formula & symmetry & method & N 2p electron count per atom (filled states) & nitrogen 2p band centre (filled states only, valence band top at zero) [eV] & H 1s electron count per atom (filled states) & hydrogen 1s band centre (filled states only, valence band top at zero) [eV] & Zn 3d electron count per atom (filled states) & zinc 3d band centre (filled states only, valence band top at zero) [eV] \\
\hline
C3H6NO5PZn & P21/c & r²SCAN+rVV10 & 4.0 & -7.05 & 0.6 & -5.97 & 9.9 & -3.73 \\